{"compound": "amorphous indium gallium zinc oxide (In:Ga:Zn = 3:1:1 in atomic ratio) with interstitial hydrogen", "system": "168-atom sample no. 6", "method": "DD-PBE0 + transition-state theory with r2SCAN prefactors", "remark": "a learned potential made the glass; the activation energy is too high, to judge by measurements", "base-10 logarithm of the diffusivity prefactor D0 in cm²/s in the +1 charge state, 100–400 °C": -2.3}